Calculated properties

## trigonal InAlAs₂ (#164)
optB88-vdW results
mean atomic volume: 22.1 Å³/atom

## trigonal PbSi₅C₅Sn (#156), under an applied pressure of 2 GPa
DFT-LDA results
mean atomic volume: 12.9 Å³/atom

## PbZrO3 (P4mm), -2.25% biaxial strain in the (001) plane, other dimensions held
HSE06@PBE results
calculated E_g (direct): 3.818 eV

## tetragonal hafnium zirconate (#115), (100)-plane biaxial strain: +3%, cell clamped out of plane
GW (G₀W₀@PBE) results
calculated E_g (direct): 5.848 eV